First-principles data

gaseous NbCl4(NEtMe)
functional: PBE0-D3(BJ)
r_min(Nb–Cl), centre to ligand: 2.303 angstrom
largest Nb-Cl separation between central Nb and a ligand Cl: 2.346 angstrom
Nb-L bond length (L bound through N): 1.891 angstrom
IAO atomic charge at the Nb center: 1.34 e
QTAIM atomic charge q(Nb) at the central atom: 2.45 e